Q: What does DFT (PBEsol) give for a (100)-oriented surface of Ag2S2SeSn [Cmc21] (film 6.1 angstroms in thickness)?
A: The ionization potential (IP) is 5.71 eV.

Q: What does optB88-vdW give for the (11-20) surface of Al4PAsSb2 [P3m1] (10.3 Å film)?
A: The ionization potential (IP) is 5.08 eV.

Task: estimate the hybrid DFT (HSE06) result for an isolated sheet of GeSnTe2 (remark: doubtful).
Answer: ionization potential (IP) 4.38 eV

Q: What does DFT (r2SCAN) give for a (010)-oriented surface of AlCuSTe [Cc] (film 11.9 angstroms in thickness)?
A: The ionization potential (IP) is 5.37 eV.